LAK on r²SCAN geometries gives an O atom (bonded to 1 In, 1 Ga and 1 Zn; 3.46 Å from the defect) at an O vacancy (charge 0; the missing O was bonded to 2 Ga and 1 Zn; nearest metals Ga at 1.6 Å, Zn at 1.6 Å, Ga at 1.7 Å, Zn at 3.1 Å and In at 3.3 Å) in InGaZnO4 in the amorphous state (remark: such values missed their lab check; a learned potential made the glass) a quadrupole coupling C_Q of ¹⁷O of 4.01 MHz.